[harmonic transition-state theory on RPBE//rev-vdW-DF2] CH3N(CH2)NH(ads) → CH3N(CH)NH(ads) + H(ads) on the Pt(111) surface: log10(k_f/s⁻¹) at 200 °C = 13.0, log10(k_f/s⁻¹) at 300 °C = 13.1, log10(k_f/s⁻¹) at 400 °C = 13.1, log10 of the reverse rate constant in s⁻¹ at 300 °C, per site at unit coverages = 8.6
[TASK on r2SCAN geometries] wurtzite CdSe (P63mc) with an Al-for-Cd substitution level of 2.78%, 4.9×10²⁰ per cm³, periodic array of neutral dopants, at the undoped r2SCAN+rVV10 lattice, no spin-orbit coupling (remark: the same calculation in HSE06 missed its lab check): calculated E_g(doped) − E_g(undoped), taken between host-like band edges = -0.040 eV
[PBEsol ΔSCF on r2SCAN geometries] α-quartz SiO2 [P3221], C on O's site next to interstitial Li, charge -1, atom: Li with 4 O at 1.76 to 2.19 Å, part of the defect (remark: such values missed their lab check, which had only other elements): Li 1s core-level binding energy shift relative to interstitial Li in charge state +1 = -2.86 eV
[r2SCAN+rVV10 on rev-vdW-DF2 geometries] bare Ag(111), ordered monolayer of the carboxylic acid C13H10O2 (R-COOH → RCOO* + ½ H2, R = biphenyl-4-yl) (remark: not checked against measurements; a small difference, which magnifies errors): ΔE_rxn per additional molecule for a coverage change from 3.47 to 3.97 nm⁻² (exothermic if negative) = -1.2 eV, ΔE_rxn per additional molecule for a coverage change from 3.97 to 4.63 nm⁻² (exothermic if negative) = -2.2 eV
[harmonic transition-state theory on RPBE//rev-vdW-DF2] step in which adsorbed TiCl4 and adsorbed SiCl3 react to give adsorbed TiCl3 and adsorbed SiCl4 on Si/Ti-terminated Ti5Si3(0001) (remark: the program warned about an electronic state; a much lower path may exist; only an estimate, as no saddle converged; further bonds break past the saddle): log10 k_fwd (s⁻¹ per site, unit coverages) at 200 °C = -8.2, log10 k_fwd (s⁻¹ per site, unit coverages) at 300 °C = -4.4, log10 k_fwd (s⁻¹ per site, unit coverages) at 400 °C = -1.7, log10 of the reverse rate constant in s⁻¹ at 300 °C, per site at unit coverages = -3.0
[ωB97M-V/C-PCM//B3LYP-D4] Ge-Ge bond scission of the Ge model cluster Ge(GeH3)3-GeH3 by F⁻ in the presence of NH4⁺ in water, 3 further explicit waters, etchant at 1 mol/L, its parts already together, direct path with no adduct (remark: this method missed its lab check; the change with temperature is unreliable; ωB97M-V's barriers for Ge and SiGe are far above those from measured etch rates): base-10 logarithm of the per-bond Eyring rate in s⁻¹ at 80 °C and a pre-associated etchant concentration of 1 mol L⁻¹ = -14.5
[PBEsol on HSE06 geometries] monoclinic hafnium oxide [P21/c, No. 14], (Si_{Hf} + La_{Hf}) complex, charge 0, spin 1/2, about C1 symmetry, nucleus: Hf with 7 O at 2.01 to 2.27 Å, 2.14 Å from the atom with the most spin (remark: a lower, rearranged state exists): Voronoi spin population of the atom = -0.010 electrons
[r2SCAN+rVV10] GeSe2 in non-crystalline form, one CH4 molecule, at one cell's bottleneck, centred 2.25 Å from the nearest atom of the undisturbed glass, closest contact H to Se 2.77 Å, at the transition state (remark: a learned potential made the glass): net molecular charge (Bader) = -0.04 e, length of the molecule's longest bond = 1.091 Å, greatest distance moved by any atom of the glass = 1.38 Å, strain energy of the glass network = 0.65 eV
[r2SCAN+rVV10] freestanding (111)-oriented monoclinic Hf0.5Zr0.5O2 (P21/c) thin film with a thickness of 5 cation layers, Hf and Zr in alternate planes, with 3 HCl taken up on each face per 49 Å² cell (remark: not checked against measurements): avg. bond length of surface Cl (bound to 1 cation) = 2.48 Å, average atoms-in-molecules (AIM) charge per surface Cl atom bonded to 1 cation = -0.66 e, ⟨M–O⟩ bond length of 3-coordinated surface O atoms = 2.09 Å, average Bader charge of 3-fold coordinated surface O = -1.30 e, ⟨M–O⟩ bond length of 4-coordinated surface O atoms = 2.20 Å, average Bader charge of 4-fold coordinated surface O = -1.35 e
[r2SCAN+rVV10 with HSE06 band edges] α-arsenic triselenide, Nb_{As} defect, on the 4e site with 3 Se neighbours at a mean 2.43 Å, in the growth that favours it most, with chemical potentials relative to the elements of -2.58 eV for Nb and -0.01 eV for As (remark: not checked against measurements): defect formation energy at the valence band maximum (q = +2) = 1.01 eV, defect formation energy at the valence band maximum (q = +1) = 1.53 eV, defect formation energy at the valence band maximum (q = 0) = 2.42 eV, defect formation energy at the valence band maximum (q = -1) = 3.68 eV, defect formation energy at the valence band maximum (q = -2) = 5.16 eV, defect formation enthalpy with the Fermi energy at midgap = 2.42 eV
[binary-encounter-Bethe (BEB) theory on G0W0 levels//ωB97X-D3(BJ)] gaseous InMe2(StBu), name: (tert-butanethiolato)dimethylindium (remark: not checked against measurements): total electron impact ionisation cross-section at 10 eV = 0.576 Å², total electron impact ionisation cross-section at 12 eV = 1.85 Å², total electron impact ionisation cross-section at 15 eV = 4.91 Å², total electron impact ionisation cross-section at 20 eV = 11.2 Å², total electron impact ionisation cross-section at 30 eV = 19.7 Å², total electron impact ionisation cross-section at 50 eV = 26.3 Å²
[ωB97M-V/C-PCM//B3LYP-D4] hydrolysis of the B-O bond of [BF3-OSiH3]⁻, a cluster model of borosilicate glass, in water, 3 further explicit waters, in pure water, an alternative to the lowest path found, dissociative path (remark: this method missed its lab check; rough, as a constrained structure stands in for a saddle): ΔG‡(25 °C, largest rise from reactants or any earlier minimum) = 175.4 kJ mol⁻¹
[DD-r2SCAN] fluorite calcium fluoride, (F_{i} + Y_{Ca}) complex, in its lowest form at each charge (remark: the supercell may bias an open shell's anisotropy; not checked against measurements): minimum eigenvalue of the elastic dipole tensor P(q = +1), electron chemical potential at the VBM (positive for a defect that expands the host) = 1.2 eV, median eigenvalue of P_ij for q = +1 and E_F = E_v (positive = lattice expansion) = 4.8 eV, most positive principal value of the elastic dipole tensor for charge state +1, Fermi level pinned at the VBM (positive for an expansive defect) = 4.9 eV
[DD-r2SCAN] beta-Si3N4 [P63/m], vacancy of N next to interstitial H, on the N site with 3 Si neighbours at a mean 1.74 Å, net spin 0 μB at charge -2 and 1 μB at charge -3 (remark: such barriers missed their lab check, and real ones can be far lower): classical e⁻ capture barrier (CCD curve crossing, q_initial = -2) = 0.03 eV, E_b (Marcus), electron capture, q = -2 = 0.03 eV
[HSE06 on r2SCAN geometries] a-Ga-Zn-O (cation ratio Ga:Zn = 1:2), O atom (neighbours Ga at 1.88 Å (which has 5 O), Zn at 1.97 Å (4 O), Zn at 1.98 Å (3 O), Zn at 1.98 Å (3 O); 2.61 Å from the defect) at an O vacancy (charge 0; the missing O was bonded to 1 Ga and 2 Zn; nearest metals Ga at 1.5 Å, Zn at 1.5 Å, Zn at 2.1 Å, Ga at 3.2 Å and Zn at 3.4 Å) (remark: such values missed their lab check; a learned potential made the glass): ¹⁷O quadrupolar coupling constant C_Q = 3.15 MHz, asymmetry η_Q of the quadrupole coupling tensor = 0.53
[RPBE at r2SCAN's lattice] 3C-gallium phosphide, Si_{Ga} defect, charge +1, Td symmetry, local vibrational mode: the only one, 3-fold degenerate: harmonic mode frequency ω (64-site supercell, Brillouin zone sampled at one point) = 462 cm⁻¹